Simulation summary

| formula | case | functional | C-N bond distance at the defect site [angstrom] |
|---|---|---|---|
| beta-silicon nitride | C_N-Ge_Si complex, charge +1, C1 symmetry | HSE06 at r²SCAN's lattice | 1.646 |